Crystal, Space group, Case, Functional, Remark, Surface energy γ [J m-2]
(110) BaFe2S3 surface, Cmcm, t_film = 13.5 Å, PBE, doubtful, 0.33
(001) cubic palladium diselenide surface, -, t_film = 9.4 Å, rev-vdW-DF2, doubtful: it includes the strain energy of another functional's geometry, 0.48
(010) PdPtTe2 surface, P2_1/m, t_film = 8.0 Å, rev-vdW-DF2, -, 0.88
(001) perovskite strontium stannate surface, Pnma, t_film = 8.7 Å, PET-OMAD-S+D3(BJ) (machine-learned potential), -, 1.63